Simulation summary

low-cristobalite SiO₂(101) (single-silanol coverage: 4.9 nm⁻²), band of the C-H stretch of CH bonded to two C and O (3 modes per cell) at the reacting site after the step O-H* + Hf(OiPr)4 → O-Hf(OiPr)3* + iPrOH, cell area 1.6 nm²
functional: r2SCAN+rVV10
remark: the product may have lower forms
mean length of the stretching bonds: 1.100 Å
Cartesian force constant between the bond's two atoms (along the bond): 27.8 eV/Å²

β-Si₃N₄(0001) with NH₂ and NH coverages of 6.0 and 6.0 nm⁻², band of the symmetric Mo-F stretch of F bonded to Mo (mixed with the motion of the slab's own bonds; one mode per cell) at the reacting site after the step N-H* + MoF6 → N-MoF5* + HF, cell area 1.5 nm²
functional: rev-vdW-DF2
remark: other bonds also changed, which the equation doesn't show; the product may have lower forms
mean length of the stretching bonds: 1.909 Å